Simulation summary

According to learned potential, on a structure that it relaxed and DFT didn't, the (231) facet of Al8Mn5 (I4/m) (slab: large) has an adsorption energy of F by a learned potential, on a structure that it relaxed and DFT didn't of -1.26 eV.